DFT results

When SiO2 (P6222) is calculated with r2SCAN meta-GGA (remark: doubtful: it includes the strain energy of another functional's geometry), the energy relative to the C2/c structure is 0.86 meV/atom.